DFT results

Task: estimate the r2SCAN+U result for CsMoP2O7 in P2_1/c, no. 14.
Answer: average QTAIM charge of Cs 0.91 e, average QTAIM charge of Mo 2.15 e, average QTAIM charge of P 3.88 e and average QTAIM charge of O -1.55 e

Q: What does DFT (r2SCAN) give for Y5Ta2O12 in C2/m, no. 12?
A: The modulus of rigidity is 73.7 GPa, the Young's modulus is 192 GPa, the Poisson's ratio ν is 0.31, the crystallographic density D_x is 6.51 g cm⁻³, the modulus of hydrostatic compression is 164 GPa and the elastic anisotropy index Aᵁ is 0.23.

Q: What does DFT (r2SCAN) give for Sc4GeTe2S in P2/m, no. 10?
A: The ρλ figure of merit along the worst transport axis is 52.3 ×10⁻¹⁶ Ω m².

Task: estimate the hybrid DFT (HSE06) result for MoF5 in C2/c.
Answer: computed lowest direct bandgap 1.95 eV

Q: What does DFT (r2SCAN) give for MgPtAgZn in F-43m?
A: The reflectivity at 450 nm is 41 %, the reflectivity at 550 nm is 79 %, the reflectivity at 633 nm is 90 % and the reflectivity at 650 nm is 90 %.

Task: estimate the r2SCAN+rVV10 shifted to the HSE06 gap result for PbBiO2(NO3) in Cm.
Answer: refractive index extrapolated to infinite wavelength 2.11, electronic part of the relative permittivity (ε_el) 4.46, refractive index n (λ = 589 nm) 2.19, Δn (long-wavelength limit) 0.018, birefringence value (Δn) at λ = 589 nm 0.033 and Abbe number V_d 20

Task: estimate the r2SCAN+rVV10 shifted to the HSE06 gap result for Cs2TeCl4F2 in I4/mmm, no. 139.
Answer: refractive index at 589 nm (E ⊥ c) 2.05 and n (E ∥ c, λ = 589 nm) 1.72

Q: What does DFT (r2SCAN) give for Ba2Mg4InGa3 in P-4m2, no. 115?
A: The Im ε_inter at ħω = 0.5 eV is 57, the Im ε_inter at ħω = 0.75 eV is 36, the Im ε_inter at ħω = 1 eV is 26, the Im ε_inter at ħω = 1.25 eV is 14, the Im ε_inter at ħω = 1.5 eV is 8.9 and the Im ε_inter at ħω = 2 eV is 13.